Simulation summary

formula & system & theory & remark & result \\
\hline
pristine ruthenium (0001) substrate & C atom (bonded to H, N and C, and to Ru of the surface; one of 2 alike) of intact adsorbed pyridine, adsorbed at a surface density of 0.99 × 10¹⁴ per cm² & r2SCAN ΔSCF on r2SCAN+rVV10 geometries & not checked against measurements & core-level C 1s binding-energy shift (relative to C bonded to H, N and C in gaseous pyridine, after adding the adsorbate-free surface's work function) -1.19 eV; initial-state part of the C 1s shift (relative to C bonded to H, N and C in gaseous pyridine, after adding the adsorbate-free surface's work function) 2.01 eV; final-state (screening) part of the C 1s shift (relative to C bonded to H, N and C in gaseous pyridine, after adding the adsorbate-free surface's work function) -3.20 eV \\
pristine copper (111) substrate & C atom (in C5H5; bonded to H and 2 C) of the adsorbed product of the step RuCp2 → Ru(C5H5)* + C5H5*, adsorbed at a surface density of 1.14 × 10¹⁴ per cm² & RPBE ΔSCF on r2SCAN+rVV10 geometries & not checked against measurements; the product may have lower forms & chemical shift of the carbon 1s binding energy relative to C with one H, 2 C and one Ru as neighbours in ruthenocene vapour, with the surface's pre-adsorption work function added -1.19 eV \\
surface of dried amorphous SiO$_2$, with exposed Si atoms under strain and 1.4 free OH per square nanometre & C atom (bonded to 3 H and Al; C-Al 1.95 Å) of intact adsorbed AlMe2(OiPr), adsorbed at a surface density of 0.69 × 10¹⁴ per cm² & HSE06 ΔSCF on r2SCAN+rVV10 geometries & not checked against measurements; one small patch, and a learned potential made the glass; the surface is metastable, as it has a lower form; at best metastable, as a reacted form is lower & C 1s photoelectron binding-energy shift ΔE$_b$, taking C bonded to 3 H and Al in gaseous Me2Al(O-i-Pr) as zero -0.03 eV \\
clean β-Si$_3$N$_4$(0001) surface & C atom (in C3H9Si; bonded to 3 H and Si, and to Si of the surface) of the adsorbed product of the step SiMe3(NMe2) → SiMe3* + NMe2*, adsorbed at a surface density of 0.67 × 10¹⁴ per cm² & r2SCAN ΔSCF on r2SCAN+rVV10 geometries & not checked against measurements; the surface is metastable, as it has a lower form; the product may have lower forms & C 1s core-level shift (CLS) from the C site with 3 H and one Si as nearest neighbors in an isolated DMATMS molecule 0.72 eV; initial-state component of the C 1s chemical shift with respect to C with one Si and 3 H neighbours in N,N-dimethyltrimethylsilylamine vapour 2.42 eV; final-state contribution to the C 1s core-level shift relative to C bonded to 3 H and Si in gas-phase SiMe3(NMe2) -1.70 eV \\
pristine monoclinic HfO$_2$(001) & C atom (bonded to H and 2 C; one of 3 alike) of intact adsorbed pyridine, adsorbed at a surface density of 0.95 × 10¹⁴ per cm² & PBEsol ΔSCF on r2SCAN+rVV10 geometries & not checked against measurements; the surface is metastable, as it has a lower form; a bond of the surface opens & core-level C 1s binding-energy shift (relative to C bonded to H and 2 C in gaseous pyridine, 1.39 and 1.39 Å from its heavy neighbours) 0.37 eV \\
bare Mo(110) & C atom (bonded to H and 2 C, and to 2 Mo of the surface; one of 2 alike) of intact adsorbed (2,4-dimethylpentadienyl)(ethylcyclopentadienyl)ruthenium, coverage 0.89 per nm² & RPBE ΔSCF on r2SCAN+rVV10 geometries & not checked against measurements; partly dissociated, with a bond stretched by over 18% & core-level C 1s binding-energy shift (relative to C bonded to H, 2 C and Ru in gaseous Ru(EtCp)(dmpd), 1.43, 1.43 and 2.19 Å from its heavy neighbours, after adding the adsorbate-free surface's work function) -1.07 eV \\
bare NiSi(010), in the setting Pnma, whose b is the shortest axis & C atom (bonded to O and Co; one of 2 alike) of intact adsorbed Co(CO)3(NO), coverage 0.89 per nm² & r2SCAN ΔSCF on r2SCAN+rVV10 geometries & not checked against measurements; the thin slab distorts; the surface is metastable, as it has a lower form; partly dissociated, with a bond stretched by over 18%; a bond of the surface opens & ΔBE(C 1s) vs. C bonded to O and Co in Co(CO)$_3$(NO)(g), bare-surface work function added -2.75 eV; initial-state part of the C 1s shift (relative to C bonded to O and Co in gaseous Co(CO)3(NO), after adding the adsorbate-free surface's work function) -0.09 eV; final-state (screening) part of the C 1s shift (relative to C bonded to O and Co in gaseous Co(CO)3(NO), after adding the adsorbate-free surface's work function) -2.66 eV \\
(2×1)-reconstructed Si(100) surface with each dimer atom capped by one Cl & C atom (in C4H8O; bonded to 3 H and C) of reacted butanal (inserted into a surface Si-Si bond), adsorbed at a surface density of 0.85 × 10¹⁴ per cm² & r2SCAN ΔSCF on r2SCAN+rVV10 geometries & not checked against measurements; other products may be lower & core-level C 1s binding-energy shift (relative to C bonded to 3 H and C in gaseous butanal) -0.85 eV; initial-state part of the C 1s shift (relative to C bonded to 3 H and C in gaseous butanal) 0.29 eV; final-state (screening) part of the C 1s shift (relative to C bonded to 3 H and C in gaseous butanal) -1.14 eV \\
clean α-Al$_2$O$_3$(0001) & C atom (in C2H5; bonded to 3 H and C) of reacted ZnEt2 (split into C2H5Zn (on O) and C2H5 (on Al)), adsorbed at a surface density of 0.73 × 10¹⁴ per cm² & r2SCAN ΔSCF on r2SCAN+rVV10 geometries & not checked against measurements; other products may be lower & core-level C 1s binding-energy shift (relative to C bonded to 3 H and C in gaseous ZnEt2) -1.42 eV; initial-state part of the C 1s shift (relative to C bonded to 3 H and C in gaseous ZnEt2) -0.53 eV; final-state (screening) part of the C 1s shift (relative to C bonded to 3 H and C in gaseous ZnEt2) -0.89 eV \\
bare RuAl(110) & C atom (bonded to 3 H and O) of intact adsorbed SiMe3(OMe), coverage 1.00 per nm² & r2SCAN ΔSCF on r2SCAN+rVV10 geometries & not checked against measurements; at best metastable, as a reacted form is lower & core-level C 1s binding-energy shift (relative to C bonded to 3 H and O in gaseous SiMe3(OMe), after adding the adsorbate-free surface's work function) -1.03 eV; initial-state part of the C 1s shift (relative to C bonded to 3 H and O in gaseous SiMe3(OMe), after adding the adsorbate-free surface's work function) 1.50 eV; final-state (screening) part of the C 1s shift (relative to C bonded to 3 H and O in gaseous SiMe3(OMe), after adding the adsorbate-free surface's work function) -2.53 eV \\
ZrO$_2$(-111) (monoclinic, hydroxylated, bridging OH at 4.5 nm⁻²) & C atom (in C5H9O2; bonded to 2 O and C) of reacted tBuCOOH (split into C5H9O2 (on Zr) and H (on O)), adsorbed at a surface density of 0.75 × 10¹⁴ per cm² & HSE06 ΔSCF on r2SCAN+rVV10 geometries & not checked against measurements; other products may be lower; less sure, as electrons probably drifted into a level that the hole pulls down & core-level C 1s binding-energy shift (relative to C bonded to 2 O and C in gaseous tBuCOOH) -1.44 eV \\
(111) surface of TiN with a full oxygen overlayer where the next nitrogen layer would lie and hydrogen on every third oxygen atom & C atom (in C7H18NSi, which has no bond to the surface; bonded to 2 H, N and C; one of 2 alike) of reacted trimethyl(pyrrolidino)silane (turned into C7H18NSi (with H from the slab, with no bond to the surface)), adsorbed at a surface density of 1.08 × 10¹⁴ per cm² & r2SCAN ΔSCF on r2SCAN+rVV10 geometries & not checked against measurements; an idealized termination; other products may be lower; the hole is probably overscreened in this small cell; a charge-transfer final state, so the main line may lie higher & core-level C 1s binding-energy shift (relative to C bonded to 2 H, N and C in gaseous SiMe3(NC4H8), after adding the adsorbate-free surface's work function) 0.08 eV; final-state (screening) part of the C 1s shift (relative to C bonded to 2 H, N and C in gaseous SiMe3(NC4H8), after adding the adsorbate-free surface's work function) -1.46 eV \\
pristine cobalt (0001) substrate & C atom (in C8H10O2Ru; bonded to 3 H and C; one of 2 alike) of the adsorbed product of the step Ru(dmbd)(CO)3 → Ru(dmbd)(CO)2* + CO* (dmbd = 2,3-dimethylbutadiene), adsorbed at a surface density of 1.19 × 10¹⁴ per cm² & PBEsol ΔSCF on r2SCAN+rVV10 geometries & not checked against measurements; the product may have lower forms & core-level C 1s binding-energy shift (relative to C bonded to 3 H and C in gaseous Ru(dmbd)(CO)3, after adding the adsorbate-free surface's work function) -1.41 eV \\
OH-terminated amorphous InGaZnO$_4$ (6.9 OH nm⁻²) & C atom (in C6H17N2OZr; bonded to 3 H and N; one of 2 alike) of the adsorbed product of the step O-Zr(NEtMe)3* + H2O → O-Zr(NEtMe)2(OH)* + HNEtMe (earlier: Zr(NEtMe)4 binds at O-H and loses NEtMe as HNEtMe), adsorbed at a surface density of 0.86 × 10¹⁴ per cm² & r2SCAN ΔSCF on r2SCAN+rVV10 geometries & not checked against measurements; one small patch, and a learned potential made the glass; the surface is metastable, as it has a lower form; the product may have lower forms & C 1s BE shift (ref. C bonded to 3 H and N in TEMAZ gas) -0.24 eV; initial-state part of the C 1s shift (relative to C bonded to 3 H and N in gaseous Zr(NEtMe)4) 0.60 eV; final-state (screening) part of the C 1s shift (relative to C bonded to 3 H and N in gaseous Zr(NEtMe)4) -0.84 eV \\
pristine MgO (100) facet & C atom (in CHO2; bonded to H and 2 O) of reacted HCOOH (split into CHO2 (on Mg) and H (on O)), adsorbed at a surface density of 0.71 × 10¹⁴ per cm² & PBEsol ΔSCF on r2SCAN+rVV10 geometries & not checked against measurements; other products may be lower; less sure, as electrons probably drifted into a level that the hole pulls down & C 1s XPS peak shift on the binding-energy scale (zero at C bonded to H and 2 O in gas-phase HCOOH) -2.89 eV \\